Simulation summary

Task: estimate the r²SCAN, on the structure from HSE06 result for rock-salt PbS.
Answer: ion-clamped dielectric constant from the r2SCAN meta-GGA 14.07
When it is measured, the electronic permittivity is 18.4 (rock-salt).

Q: What does r²SCAN, on the structure from r²SCANh give for CdZnAs4 (F222)?
A: The ion-clamped dielectric constant from the r2SCAN meta-GGA is 13.13.